When monoclinic RbAuBr4(001) surface in P21/c (8.7-Å-thick slab) is calculated with sX-LDA, the ionization energy is 7.57 eV. We ran MVS on orthorhombic PtGeS(100) surface in Pca21 (5.9-Å-thick slab) and found that its ionization energy is 6.07 eV. When the (0001) surface of Bi2Se3 in R-3c (6.5 Å film) is calculated with MS-PBEl, the ionization energy is 4.87 eV. When rhombohedral Ga2Al2BAs5(11-20) surface in R3m (7.8-Å-thick slab) is calculated with r2SCAN, the ionization energy is 5.35 eV. When rhombohedral SrSn2As2(11-20) surface in R-3m (4.2-Å-thick slab) is calculated with HISS+SOC, the ionization energy is 3.97 eV. When trigonal HgSbP(11-20) surface in P3m1 (3.8-Å-thick slab) is calculated with HSE06, the ionization energy is 4.93 eV. We ran HISS on tetragonal K3OBr(101) surface in P4/mbm (10.6-Å-thick slab) and found that its ionization energy is 2.58 eV. We ran HSE03 on the (11-20) surface of MgCd4Se2Te3 in R3m (6.7 Å film) and found that its ionization energy is 5.88 eV. We ran HSE06 on the (11-20) surface of SmTlSe2 in R-3m (4.2 Å film) and found that its ionization energy is 5.19 eV. We ran LAK on tetragonal SiSn(001) surface in P4322 (H-terminated 8.9 Å slab) and found that its ionization energy is 5.14 eV. When orthorhombic Rb2CuVS4(010) surface in Fddd (16.6-Å-thick slab) is calculated with r²SCAN+D3(BJ)-ATM, the ionization energy is 4.44 eV. We ran HSE06 on monoclinic CaYAgS3(001) surface in P21/m (8.8-Å-thick slab) and found that its ionization energy is 5.70 eV.